compound; space group; system; functional; enthalpy of formation [eV/atom]; observed
silver tetrachloroaluminate (AgAlCl4); P21/c; -; r2SCAN+rVV10; -1.46; -
tristrontium tungstate (Sr3WO6); Fm-3m; -; HSE06 hybrid DFT; -2.64; -
ordered Cs3Br0.5Cl0.5; Fm-3m; -; r2SCAN+rVV10; -0.98; -
(C2H2N4)(Cl2); P-1; -; r2SCAN+D4; 0.28; -
ScVCl2F4; P1; -; r2SCANh; -3.23; -
Ca2HgAs2 (calcium mercury arsenide); I4/mmm; -; r2SCAN meta-GGA; -0.96; -
Na2MgSiO4; Pc; -; DFT (PBE); -2.45; -
CaVHO2; P4/mmm; -; HSE06 hybrid DFT; -2.24; -
K2CuScCl6; P21; no spin; r2SCAN+rVV10; -2.07; -
RaThCl6 (radium thorium chloride); Fdd2; -; DFT (PBE); -2.33; -
La4Ge3; I-43d; -; DFT (PBE); -0.83; -
intermetallic LiMg24Zr4; I-43m; -; r2SCAN meta-GGA; 0.07; -
YMnFeO4 (yttrium manganese iron oxide); Imma; -; r2SCAN meta-GGA; -2.44; -
LaPtAlO; P4/nmm; -; DFT (PBE); -1.98; -
Li4RhOsO6; C2; -; r2SCAN meta-GGA; -1.69; -
U2ON; Fm-3m; no spin; r2SCAN meta-GGA; -0.96; -
Mn2VPN4; P21; -; r2SCAN meta-GGA; -0.71; -
LuMn4Si2; Cmmm; -; r2SCAN meta-GGA; -0.40; -
chromium(II) sulfide (CrS); I4/m; -; r2SCAN+rVV10; -0.87; CrS (phase not stated): formation enthalpy = -150.5 kJ/mol, or -0.7799 eV/atom (298.15 K)
NdAsS; C2/m; -; DFT (PBE); -1.57; -
NaSrFe2O6 (sodium strontium iron oxide); P4/mmm; -; r2SCAN meta-GGA; -1.82; -
Heusler LuPd2In; Fm-3m; -; DFT (PBE); -0.82; -
Re2Ni3Si (rhenium nickel silicide); P63/mmc; -; r2SCAN meta-GGA; -0.27; -
TlSiTe2; P21/c; -; r2SCAN meta-GGA; -0.25; -